Simulation summary

formula	space group	case	theory	remark	result
ZnTe	F4̄3m	He interstitial at the (111) coherent twin boundary, a rotation twin, charge 0	r2SCAN	-	Bader charge on He at the most stable fault site -0.06 e; nearest-neighbour distance of He at the lowest-energy site in the fault 2.774 Å; QTAIM charge of He at a site remote from the fault -0.06 e; shortest bond length of He in the bulk-like region away from the fault 2.691 Å; defect relaxation volume away from the fault, in the bulk-like region 4.5 Å^3
amorphous Ta2O5	-	one He atom, at one cell's lowest site, centred 2.62 Å from the nearest atom of the undisturbed glass, closest contact He to O 2.65 Å, at rest	r²SCAN+rVV10	a learned potential made the glass	net Bader charge of the helium atom -0.01 e; Δr_max of the host atoms 0.03 Å; strain energy stored in the glass 0.00 eV
ZnSe	F4̄3m	interstitial helium at an intrinsic stacking fault on the (111) plane, charge 0	r2SCAN	-	Bader charge on He at the most stable fault site -0.06 e; nearest-neighbour distance of He at the lowest-energy site in the fault 2.591 Å; QTAIM charge of He at a site remote from the fault -0.06 e; shortest bond length of He in the bulk-like region away from the fault 2.509 Å; defect relaxation volume away from the fault, in the bulk-like region 4.4 Å^3
FSG dielectric (SiOF) with [F] = 7 at.% (Si₃₆F₈O₆₈)	-	one He atom, at one cell's lowest site, centred 3.12 Å from the nearest atom of the undisturbed glass, closest contact He to O 3.14 Å, at rest	r²SCAN+rVV10	the glass is a bond-switching model	net Bader charge of the helium atom -0.01 e; Δr_max of the host atoms 0.03 Å; strain energy stored in the glass 0.00 eV
Rh	Fm-3m	He migration by the interstitial mechanism, at the highest saddle for diffusion in three dimensions, He next to 4 Rh	r2SCAN	-	He Bader charge -0.10 e; helium atomic volume V from Bader partitioning 3.2 Å^3
amorphous Al2SiO5	-	one He atom, at one cell's bottleneck, in a ring of 3 Al, 3 Si and 6 O atoms, centred 1.84 Å from the nearest atom of the undisturbed glass, closest contact He to O 2.15 Å, at the transition state	r²SCAN+rVV10	a learned potential made the glass	net Bader charge of the helium atom -0.03 e; Δr_max of the host atoms 0.32 Å; strain energy stored in the glass 0.23 eV
AlN	F4̄3m	interstitial helium at an intrinsic stacking fault on the (111) plane, charge 0	r²SCAN (VASP)	-	Bader charge on He at the most stable fault site -0.1 e; d_min(He–Al) at the minimum-energy site in the fault 1.975 Å; QTAIM charge of He at a site remote from the fault -0.1 e; minimum He–Al distance far from the fault plane 1.938 Å; defect relaxation volume away from the fault, in the bulk-like region 3.4 Å^3
amorphous SiO2	-	one He atom, at one cell's bottleneck, in a ring of 9 Si and 9 O atoms, centred 2.63 Å from the nearest atom of the undisturbed glass, closest contact He to O 2.66 Å, at the transition state	r²SCAN+rVV10	a learned potential made the glass	net Bader charge of the helium atom -0.01 e; Δr_max of the host atoms 0.04 Å; strain energy stored in the glass 0.00 eV